TiNbWN3 (space group Cm, monoclinic)
functional: DFT-PBEsol
formation energy from the elements: -1.3 eV atom⁻¹

YSi2TaO8 (space group I-4m2, tetragonal)
functional: DFT-r2SCAN
electron band mass: 2.10 m₀

rock-salt indium(III) phosphide (space group Fm-3m, cubic), -2.25% uniaxial strain along [111], other dimensions held
functional: revTPSS
density of states within about 0.2 eV of the Fermi energy: 0.506 states/eV per atom
Fermi velocity averaged over the Fermi surface: 7.229 10⁵ m/s
E_strained − E_unstrained: 4.832 meV atom⁻¹
uniaxial stress σ (positive in tension): -2.886 GPa

Mg2SnGeP4 (space group I-4)
functional: DFT-r2SCAN
remark: doubtful
electron band mass: 0.45 m₀

GaSb2BP4 (space group Pm, monoclinic)
functional: MGGAC
electron band mass: 0.37 m₀

Y2SeSCl2 (space group Pmm2, orthorhombic)
functional: HSE06+D3
volume: 28 Å^3/atom

silver zinc tin sulfide (space group I-42m, tetragonal), +0.5% biaxial strain in the (001) plane
functional: DFT-r2SCAN
lowest zone-center optical phonon frequency (negative if imaginary): 44.63 1/cm

TiPtGe (space group P63/mmc)
functional: PET-OMAD-S (machine-learned potential)
bulk modulus: 174 GPa